Li2PmCoH8 (P-3m1, No. 164) | r²SCAN | effective mass of conduction electrons within the a–b plane: 0.83 m₀ | electron effective mass along [001]: 0.47 m₀
Ba2CaMg3F12 (R-3m, No. 166) | r²SCAN | effective mass of conduction electrons within the a–b plane: 0.52 m₀ | electron effective mass along [001]: 0.53 m₀